Computed values

formula, space group, theory, result
Fe3Pt13, Amm2, DFT-r2SCAN, average volume per atom 15 Å3/atom
ordered CdSe0.5S0.5, I-42d, r²SCAN+rVV10, pressure derivative of the band gap 39.1 meV/GPa; calculated slope of E_g versus the natural logarithm of volume -2.29 eV; calculated volume deformation potential of the minimum direct band gap -2.29 eV; bulk modulus 58.5 GPa